Calculated properties

OsSi (osmium silicide) [Pm-3m]
functional: RPBE on rescaled r2SCAN geometries
remark: not checked against measurements
bulk ballistic conductance per area at 300 K (along [011]): 0.481 ×10¹⁵ S/m²

AuAl2 intermetallic [Fm-3m]
functional: RPBE on rescaled r2SCAN geometries
remark: not checked against measurements
bulk ballistic conductance per area at 300 K (along [1-10]): 0.698 ×10¹⁵ S/m²

Mo3Al [Pm-3n]
functional: r2SCAN
remark: not checked against measurements
bulk ballistic conductance per area at 300 K (along [110]): 0.497 ×10¹⁵ S/m²

Pt2Si (platinum silicide) [I4/mmm]
functional: PBEsol on rescaled r2SCAN geometries
remark: not checked against measurements
bulk ballistic conductance per area at 300 K (along [001]): 1.00 ×10¹⁵ S/m²

Pt2Al3 intermetallic [P-3m1]
functional: PBEsol on rescaled r2SCAN geometries
remark: not checked against measurements
bulk ballistic conductance per area at 300 K (along [10-10]): 0.486 ×10¹⁵ S/m²